| formula | symmetry | method | surface energy [J/m²] |
|---|---|---|---|
| monoclinic Ge1 Na1 O5 Ta1(22-1) surface | C2/c | r2SCAN meta-GGA | 1.21 |